Computed values

[rMS-RPBEl] Pt4SnGe3Se4 (space group P1) (remark: doubtful: it includes the strain energy of another functional's geometry): alloy formation enthalpy from the Pca21 parent compounds PtSnSe and PtGeSe = 17.20 meV atom⁻¹